First-principles data

LAK predicts that ScInSiGeO$_{7}$ [P1] has a calculated band gap of 4.15 eV.
LDA (VWN) gives ordered Hg$_{0.25}$Zn$_{0.75}$S$_{0.5}$Se$_{0.5}$ [Pmm2] a calculated band gap of 0.48 eV.